DFT results

We ran PBEsol on VTaB$_3$ (No. 63) and found that its DOS within ~0.4 eV of E$_F$ is 0.322 states/eV per atom.
We ran r²SCAN on the Mg$_{\mathrm{Al}}^{0}$ defect (12-fold site) in Al$_5$Mg$_7$Sr (No. 8) (supercell size: 26 atoms) and found that its DOS within ~0.4 eV of E$_F$ is 0.361 states/eV per atom.
We ran r2SCAN+rVV10 on the Pt$_{\mathrm{Pd}}$ defect in PdLa$_2$As$_2$ (No. 194) (1-in-6 replacement) and found that its DOS within ~0.4 eV of E$_F$ is 0.216 states/eV per atom.
We ran MS1 on AuRh$_2$Zr$_2$ (No. 127) and found that its DOS within ~0.4 eV of E$_F$ is 0.649 states/eV per atom.
We ran r2SCAN+D3(BJ)-ATM on the V$_{\mathrm{Ti}}^{0}$ defect (8-fold site) in BiTi$_3$ (No. 5) (supercell size: 32 atoms) and found that its DOS within ~0.4 eV of E$_F$ is 1.018 states/eV per atom.
We ran r2SCAN+rVV10 on the Fe$_{\mathrm{Pd}}$ defect in InPd (No. 221) (1-in-16 replacement) and found that its DOS within ~0.4 eV of E$_F$ is 0.327 states/eV per atom, its spin polarisation of the electronic states near the Fermi level is -4.30 % and its largest local magnetic moment (spin contribution) is 2.583 Bohr magnetons.
We ran r²SCAN on a Nb_Mo center (next to 8 Mo and 4 Ni) in CuNiPtMo₉ (P4mm, no. 99) (site fraction 1/36) and found that its DOS within ~0.4 eV of E$_F$ is 0.751 states/eV per atom.
When the Mo$_{\mathrm{W}}^{0}$ defect (site 2 of 2) in Al$_{12}$MoW$_2$Ti (No. 25) (supercell size: 32 atoms) is calculated with r²SCAN, the DOS within ~0.4 eV of E$_F$ is 0.358 states/eV per atom.
We ran vdW-DF3-opt2 on the P$_{\mathrm{C}}$ defect in Mo$_2$SrSi$_2$C (No. 123) (1-in-4 replacement) and found that its DOS within ~0.4 eV of E$_F$ is 0.526 states/eV per atom.
We ran r²SCAN on the Ag$_{\mathrm{Ti}}^{0}$ defect (next to 6 Ag and 8 Ti) in Ag$_4$Ti$_3$ (No. 139) (supercell size: 35 atoms) (remark: doubtful) and found that its DOS within ~0.4 eV of E$_F$ is 0.632 states/eV per atom, its spin polarisation of the electronic states near the Fermi level is 6.23 %, its total spin moment per cell is 5.844 Bohr magnetons and its largest local magnetic moment (spin contribution) is 0.823 Bohr magnetons.
We ran BEEF-vdW on the W$_{\mathrm{Mo}}$ defect (site 1 of 2) in Mo$_2$TaZrS$_8$ (No. 25) (1-in-4 replacement) and found that its DOS within ~0.4 eV of E$_F$ is 0.515 states/eV per atom.
When Al$_5$Rh$_4$Ta (No. 123) is calculated with r2SCAN+rVV10, the DOS within ~0.4 eV of E$_F$ is 0.300 states/eV per atom.
We ran LDA on the Br$_{\mathrm{Se}}$ defect (site 6 of 9) in Sn$_3$Ti$_2$SSe$_9$ (No. 1) (1-in-18 replacement) and found that its DOS within ~0.4 eV of E$_F$ is 0.335 states/eV per atom.
We ran r²SCAN on Ba2PdAg3Sb4 (P-4m2) (remark: doubtful) and found that its DOS within ~0.4 eV of E$_F$ is 0.382 states/eV per atom.
When the La$_{\mathrm{Au}}^{0}$ defect in ZnAuYLa (No. 216) (supercell size: 32 atoms) is calculated with r²SCAN, the DOS within ~0.4 eV of E$_F$ is 0.828 states/eV per atom.
When AuPd$_3$Sb$_8$ (No. 148) is calculated with HSE06, the DOS within ~0.4 eV of E$_F$ is 0.287 states/eV per atom.
When InFeIr2O7 (Imma) is calculated with PBEsol+SOC (remark: not the ground state), the DOS within ~0.4 eV of E$_F$ is 0.622 states/eV per atom, the largest local magnetic moment (spin contribution) is 3.657 Bohr magnetons and the maximum absolute site-resolved orbital moment m$_{orb}$ is 0.065 Bohr magnetons.
When Cd substituting for Mn in MnGaGe (P4/nmm) (1 in 8) is calculated with PBEsol, the DOS within ~0.4 eV of E$_F$ is 0.585 states/eV per atom, the spin polarisation of the electronic states near the Fermi level is -32.52 %, the total spin moment per cell is 10.63 Bohr magnetons and the largest local magnetic moment (spin contribution) is 2.197 Bohr magnetons.
When Mo$_{13}$NbTa$_2$ (No. 123) is calculated with PBEsol (remark: doubtful), the DOS within ~0.4 eV of E$_F$ is 0.477 states/eV per atom.
We ran r2SCAN-L on the Se$_{\mathrm{Sb}}$ defect in CuCaSb (No. 194) (1-in-8 replacement) and found that its DOS within ~0.4 eV of E$_F$ is 0.352 states/eV per atom.
When GaZn$_5$Ca$_6$ (No. 65) is calculated with r²SCAN, the DOS within ~0.4 eV of E$_F$ is 0.572 states/eV per atom.
We ran PBEsol on Cu$_2$GeSeTe$_2$ (No. 8) and found that its DOS within ~0.4 eV of E$_F$ is 0.281 states/eV per atom.
When TaVPt4Ni2 (C222) is calculated with r2SCAN+rVV10, the DOS within ~0.4 eV of E$_F$ is 0.674 states/eV per atom, the spin polarisation of the electronic states near the Fermi level is 30.60 % and the largest local magnetic moment (spin contribution) is 1.211 Bohr magnetons.
We ran HSE06 on the Pd$_{\mathrm{Pt}}$ defect in Al$_3$NiPt$_2$ (No. 115) (1-in-8 replacement) and found that its DOS within ~0.4 eV of E$_F$ is 0.367 states/eV per atom.